{"formula": "glassy 56HfO2–29.7TiO2–10.3Al2O3–4Y2O3 (mol%)", "xc": "r2SCAN", "remark": "a learned potential made the glass", "static dielectric constant": 20.4}